- tetragonal Ta (P42/mnm), vacancy-trapped helium, the lowest of the inequivalent Ta sites, vacancies in equilibrium, under 1 bar of He, if no compound forms: r²SCAN (remark: not checked against measurements) log10 of the solubility in He atoms per host atom (100 °C) -72.6, log10 of the solubility in He atoms per host atom (400 °C) -43.1, log10 of the solubility in He atoms per host atom (800 °C) -29.3